DFT results

Calculations on Ba3P2F4 (space group C2221) with r2SCAN yield a shear modulus of 19 GPa and a Young's modulus (Y) of 51 GPa.

Calculations on Mn3Ge2Sb8 (space group R-3) with r2SCAN yield a shear modulus of 26 GPa and a Young's modulus (Y) of 65 GPa.

Calculations on the barium yttrium gallium telluride Ba2YGaTe5 (space group Cmc21) with r2SCAN yield a shear modulus of 15 GPa and a Young's modulus (Y) of 40 GPa.

With r2SCAN, we obtain for intermetallic Y3Cu4 (space group Immm) a shear modulus of 15 GPa and a Young's modulus (Y) of 43 GPa.

Calculations on the vanadium oxide VO (space group Pm-3m) with r2SCAN yield a shear modulus of 157 GPa and a Young's modulus (Y) of 388 GPa.

With r2SCAN, we obtain for HfVOsAl (space group F-43m) a shear modulus of 80 GPa and a Young's modulus (Y) of 208 GPa.

Calculations on the barium bismuth oxide Ba3BiO6 (space group P21/c) with r2SCAN yield a shear modulus of 27 GPa and a Young's modulus (Y) of 73 GPa.

Calculations on TiCrRuSi (space group F-43m) with r2SCAN yield a shear modulus of 77 GPa and a Young's modulus (Y) of 206 GPa.